DFT results

crystal & space group & case & theory & remark & result \\
\hline
Mg2Pd2Ga & Immm, No. 71 & - & r2SCAN & - & density of states within about 0.2 eV of the Fermi level 0.339 states/eV per atom \\
V5Si & Cmmm & - & HSE06 & - & density of states within about 0.2 eV of the Fermi level 0.511 states/eV per atom \\
Y3SbS2 & Immm, No. 71 & - & HSE06 & - & density of states within about 0.2 eV of the Fermi level 0.349 states/eV per atom \\
YGaH6 & R-3m, No. 166 & (0001) in-plane biaxial strain of +1% & HSE06 & - & density of states within about 0.2 eV of the Fermi level 0.045 states/eV per atom; energy relative to the unstrained cell 0.903 meV/atom; mean in-plane stress, positive in tension 1.700 GPa \\
Ga4PSb3 & Cm, No. 8 & (001) in-plane biaxial strain of -1.6% & PBEsol & - & density of states within about 0.2 eV of the Fermi level 0.037 states/eV per atom; energy relative to the unstrained cell 4.614 meV/atom; mean in-plane stress, positive in tension -1.803 GPa \\
Sc4P3Se & Pm-3m, No. 221 & - & BEEF-vdW & - & density of states within about 0.2 eV of the Fermi level 0.220 states/eV per atom; shear modulus (Hill average) 64.50 GPa; Young's modulus (Hill average) 157.1 GPa; elastic constant C11 212.7 GPa; elastic constant C12 32.87 GPa; elastic constant C44 51.52 GPa \\
anti-CdI2-type dititanium monoxide & - & +2% strain applied along the [1-100] axis & PBEsol & - & density of states within about 0.2 eV of the Fermi level 0.364 states/eV per atom; mean Fermi velocity 3.587 10⁵ m/s; energy relative to the unstrained cell 3.866 meV/atom; uniaxial stress, positive in tension 5.238 GPa \\
TaIr & Cmcm, No. 63 & - & LDA & - & density of states within about 0.2 eV of the Fermi level 0.590 states/eV per atom; mean Fermi velocity 4.393 10⁵ m/s \\
BaIrPdO6 & P312, No. 149 & (0001) in-plane biaxial strain of -1.6% & PBEsol & doubtful: two programs disagree under PBEsol & density of states within about 0.2 eV of the Fermi level 0.407 states/eV per atom \\
Sn2Si3C4Ge & R3m, No. 160 & 6 GPa & optB88-vdW & - & density of states within about 0.2 eV of the Fermi level 0.115 states/eV per atom \\
WIr2Cu & I4/mmm, No. 139 & - & LDA & - & density of states within about 0.2 eV of the Fermi level 0.427 states/eV per atom; mean Fermi velocity 6.059 10⁵ m/s \\
Fe2Ga2S5 & P-3m1, No. 164 & +1.2% strain applied along the [11-20] axis & rVV10 & not the ground state & density of states within about 0.2 eV of the Fermi level 0.732 states/eV per atom; spin polarisation near the Fermi level -57.17 %; largest spin moment on one atom 3.173 μB; energy relative to the unstrained cell 0.351 meV/atom; uniaxial stress, positive in tension 0.569 GPa \\
Ag2Al & Cm, No. 8 & - & HSEsol & - & density of states within about 0.2 eV of the Fermi level 0.216 states/eV per atom \\
TaNbMo2P4 & Pmm2 & - & r2SCAN+SOC & - & density of states within about 0.2 eV of the Fermi level 0.411 states/eV per atom \\
Ti3B4 & Immm, No. 71 & - & SG4 & - & density of states within about 0.2 eV of the Fermi level 0.343 states/eV per atom \\
PdAu7 & Fm-3m & - & HISS & - & density of states within about 0.2 eV of the Fermi level 0.210 states/eV per atom \\
TiCuZnCd & Pmmm, No. 47 & lattice parameters set to TiCuZnAl values & PBEsol & - & density of states within about 0.2 eV of the Fermi level 1.043 states/eV per atom; mean Fermi velocity 3.123 10⁵ m/s \\
YHfCu2 & P4/mmm, No. 123 & lattice parameters set to YHfZn2 values & r2SCAN+SOC & - & density of states within about 0.2 eV of the Fermi level 0.915 states/eV per atom; mean Fermi velocity 2.935 10⁵ m/s \\
Hf5C & R-3m, No. 166 & - & optPBE-vdW & - & density of states within about 0.2 eV of the Fermi level 1.034 states/eV per atom \\
B3AlAsSb3 & R3m, No. 160 & - & HSEsol & - & density of states within about 0.2 eV of the Fermi level 0.117 states/eV per atom \\
TaZrTi2N4 & Pmm2, No. 25 & - & PBEsol & - & density of states within about 0.2 eV of the Fermi level 0.422 states/eV per atom; shear modulus (Hill average) 155.3 GPa; Young's modulus (Hill average) 396.7 GPa; Poisson's ratio (Hill average) 0.277; longitudinal speed of sound in a polycrystal 7.652 km/s; transverse speed of sound in a polycrystal 4.247 km/s \\
NbAsP & P4/nmm, No. 129 & - & r2SCAN & - & density of states within about 0.2 eV of the Fermi level 0.380 states/eV per atom; Drude plasma energy (mean over directions) 4.689 eV; Drude plasma energy (in the basal plane) 5.194 eV; Drude plasma energy (along c) 3.467 eV; resistivity times mean free path, ρλ (mean over directions) 13.46 10⁻¹⁶ Ω m²; resistivity times mean free path, ρλ (in the basal plane) 11.26 10⁻¹⁶ Ω m² \\
Ag3B & P6322 & on the lattice of Pd3B & r2SCAN & - & density of states within about 0.2 eV of the Fermi level 0.165 states/eV per atom \\
TaPd2 & Immm & - & r2SCAN+SOC & - & density of states within about 0.2 eV of the Fermi level 0.559 states/eV per atom; mean Fermi velocity 5.268 10⁵ m/s \\